First-principles data

Ca2ScNbO6 (R3) by r2SCAN meta-GGA (remark: without LO-TO splitting) => top zone-centre optical mode 800 1/cm
ordered Zr0.5Ti0.5Te (P-3m1) by r2SCAN+rVV10 => magnetic moment 0.00 μB/atom
HfTe3 (C2/m) by rev-vdW-DF2 => formation enthalpy -0.42 eV/atom
Sr2AuTaO6 (I4/m) by r2SCAN meta-GGA => high-frequency dielectric constant ε∞ 5.26, lowest zone-center optical phonon frequency -105 1/cm, highest Γ-point phonon frequency including LO–TO splitting 843 1/cm
VPd2 (Immm) by r2SCAN, for the best-conducting or the mean polarisation (remark: above a zero of ε1 at 0.88 eV that is too damped to count) => lowest plasmon energy for the most conductive or the average polarisation 9.65 eV
A15 Nb3Pt (Pm-3n), wavelength: 633, thickness: 10 by r2SCAN, from the optical spectrum => Drude plasma energy ħω_p 2.81 eV
LiCaAl (Pnma) by r2SCAN meta-GGA => magnetic moment 0.00 μB/atom
Cs2Pb2Si4O11 (C2) by r2SCAN meta-GGA => crystallographic density Dx 4.66 g cm⁻³, energy of cohesion 5.53 eV/atom